Simulation summary

Within LDA, an As atom occupying a Pt lattice site in damiaoite (PtIn2) (substitution level 1/8) (remark: doubtful: it includes the strain energy of another functional's geometry) is found to have a substitution energy of 0.9 eV.
A Sb atom occupying a Bi lattice site in Sr2ZnNBi (#11) (substitution level 1/6) was studied in r2SCAN0, where its calculated max. energy gap near EF equals 1.671 eV and its calculated energy separation between the highest filled and lowest empty states equals 1.671 eV.
The (1 0 0) surface of MgY2Ga2 (#127) (slab thickness = 14.6 Å) was studied in r2SCAN+rVV10 (remark: doubtful: it includes the strain energy of another functional's geometry), where its surface energy γ equals 1.6 J/m².
A Ti atom occupying a Nb lattice site in Li2TaNbO6 (#99) (substitution level 1/4) was studied in HSE06 (remark: doubtful: a hybrid seldom loses a moment, so this one has probably kept a false state from its start), where its calculated max. energy gap near EF equals 3.389 eV, its calculated energy separation between the highest filled and lowest empty states equals 0.000 eV, its total magnetic moment per cell equals 0.000 μ_B and its largest local spin magnetic moment μ_spin equals 0.000 μ_B.
ordered Al0.25In0.75P (#64) was studied in r2SCAN, where its N(E) within ~0.4 eV of EF equals 0.242 states/eV per atom.
ScIn3GaN5 (#44) was studied in r2SCAN, where its effective mass of electrons equals 0.13 mₑ.
Within PBEsol, the (1 1 0) surface of Sc4PdGa3 (#123) (slab thickness = 9.4 Å) is found to have an electron work function of 3.8 eV.
Within HSE06, a neutral Hf vacancy in HfTaV2Ge2 (P4mm) (24-atom cell, from the pure elements) (remark: doubtful: it includes the strain energy of another functional's geometry) is found to have an E_form of 4.1 eV.
Y6Cu6InGe2 (#12) was studied in PET-OMAD-S (machine-learned potential), where its K0 equals 77 GPa.
Within r2SCAN, Ti2W (P21/m) is found to have a volume per atom of 17 Å3/atom.
An isolated sheet of PtTeSe4 (#2) (3-layer) was studied in r2SCAN+D3(BJ), where its effective mass of electrons equals 0.41 mₑ.
Within PBEsol, V2SnPtS7Te (#8) is found to have a N(E) within ~0.4 eV of EF of 0.522 states/eV per atom, a near-EF spin polarization of 4.40 %, a largest local spin magnetic moment μ_spin of 0.319 μ_B and a Sn3PtS7Te–V3PtS7Te mixing energy (R3m endmembers as reference) of 33.38 meV per atom.
Within r2SCAN+SOC, a La atom occupying a W lattice site in WC-type WN (substitution level 1/18) is found to have a N(E) within ~0.4 eV of EF of 0.248 states/eV per atom.
A Sn atom occupying a vanadium lattice site in V3S4 (#176) (substitution level 1/12) was studied in PBEsol, where its N(E) within ~0.4 eV of EF equals 0.581 states/eV per atom.
A Hf atom occupying a La lattice site (site 2 of 5) in MgLa12In3 (#123) (4.17% Hf substitution) was studied in r2SCAN+SOC (remark: doubtful: the cells may differ in a second way, such as a distortion that only some of them made, so their differences needn't come from the stated change), where its N(E) within ~0.4 eV of EF equals 1.154 states/eV per atom.
Within r2SCAN+rVV10+SOC, a Cd atom occupying an In lattice site (site 3 of 6) in In3N2P (#156) (substitution level 1/18) is found to have a N(E) within ~0.4 eV of EF of 0.095 states/eV per atom.
RbZn2BO3Cl2 (#155) was studied in r2SCAN+D3(BJ), where its relative permittivity εr (electronic contribution, averaged over directions) equals 2.410 and its polarization-averaged long-wavelength refractive index equals 1.552.
A neutral Se vacancy (next to 1 Ga and 3 Rh) in a sheet of RhGaSe3 (20-atom cell) was studied in HISS (remark: doubtful), where its CBM depth below vacuum equals 4.3 eV.
Within rev-vdW-DF2, W2S2SeTe (#8) is found to have a ΔEf of -0.6 eV atom⁻¹.
Within r2SCAN+SOC, Ti3NbGe5Si3 (#3) is found to have a N(E) within ~0.4 eV of EF of 0.294 states/eV per atom.
Within PBEsol, the (1 0 1) surface of MnRh2Al3 (#123) (slab thickness = 11.2 Å) is found to have a ⟨dNN⟩ of 2.503 angstrom, a vertical distance between the film's topmost and bottommost nuclei of 10.08 angstrom and a shortest interatomic distance of 2.447 angstrom.
Within PBEsol, a S atom occupying an O lattice site (next to 1 P) in serrabrancaite (H2MnPO5) (substitution level 1/20) (remark: not the ground state) is found to have a calculated max. energy gap near EF of 0.662 eV and a calculated energy separation between the highest filled and lowest empty states of 0.662 eV.
Within r2SCAN, a F atom occupying an O lattice site (site 4 of 5) in BaSrTa2O7 (#71) (substitution level 1/28) (remark: doubtful: the moment doesn't fit the electron count, so bands are partly filled on this k-mesh) is found to have a calculated max. energy gap near EF of 2.759 eV and a calculated energy separation between the highest filled and lowest empty states of 0.000 eV.
Within PBEsol, the (1 0 0) surface of CeTeCl (#129) (slab thickness = 4.4 Å) is found to have a ⟨dNN⟩ of 2.963 angstrom, a vertical distance between the film's topmost and bottommost nuclei of 3.372 angstrom and a shortest interatomic distance of 2.907 angstrom.